Computed values

| Compound | System | Theory | Mean Bader net atomic charge on gallium [e] | Mean Bader net atomic charge on germanium [e] | Mean Bader net atomic charge on beryllium [e] | Mean Bader net atomic charge on nitrogen [e] |
|---|---|---|---|---|---|---|
| rock-salt GaN co-doped with 16.7 at.% Be and 16.7 at.% Ge (cation basis) | fully relaxed, single Ga₃₂Be₈Ge₈N₄₈ SQS | r2SCAN+rVV10 | 1.76 | 2.13 | 1.73 | -1.82 |